First-principles data

compound	symmetry	case	theory	ε_s
Mg5CaP4	#164	(0001)-plane biaxial strain: +0.8%	r²SCAN	17.6